According to PBEsol, a kink in the [1-11]-oriented step on the (110) surface of nickel monoaluminide (#221) (unreconstructed, from the vicinal (6 5 -2) surface with kinks 8.3 Å apart and terraces 7.7 Å wide, the sort of kink that has 0.5 more Al atoms than the crystal and its terraces would have) has a reduction in kink energy due to relaxation of -83 meV and an excess broken bonds per kink over a straight step (bond length ≤ 2.98 Å) of 1.33.